LaCuGaAl2 (Imm2, orthorhombic) by HSE06 → density of states within about 0.2 eV of the Fermi energy 0.228 states/eV per atom